| compound | system | theory | remark | migration barrier of the pair of substitutional Cu and a vacancy on Ir sites (along [-101]) [eV] | migration barrier of the pair of substitutional Cu and a vacancy on Ir sites (along [1-21]) [eV] | migration barrier of the Cu interstitial or interstitialcy (along [-101]) [eV] | migration barrier of the Cu interstitial or interstitialcy (along [1-21]) [eV] |
|---|---|---|---|---|---|---|---|
| Cu diffusion along the coincidence interface of Ir(111) with O-terminated α-quartz SiO2(0001) | matched at 13:4 surface cells, rotated by 13.9°, SiO2 strained by -0.4% and -0.4% | PBEsol | the same calculation in r2SCAN missed its lab check; an idealized interface | 2.56 | 2.56 | 0.79 | 0.79 |